At the r²SCAN molecular dynamics level, one impact of a neutral 15 eV Ar atom on rearranged form of amorphous SiO2 with F (incident along the normal, aimed at a point 0.1 Å from the middle of the widest gap between the top atoms, on a line that passes 1.84 Å from F 0.5 Å below the top and 1.56 Å from O 1.2 Å below the top, slab at 0 K, depths below the host's highest atom, negative above it) (remark: one trajectory, not a mean; a learned potential made the glass) shows a distance between the projectile and the closest atom at time 1.3 fs of 3.26 angstrom, a distance between the projectile and the closest atom at time 8.9 fs of 2.75 angstrom, a distance between the projectile and the closest atom at time 16.6 fs of 2.33 angstrom, a distance between the projectile and the closest atom at time 24.7 fs of 2.12 angstrom, a distance between the projectile and the closest atom at time 33.7 fs of 2.11 angstrom and a distance between the projectile and the closest atom at time 43.4 fs of 2.52 angstrom.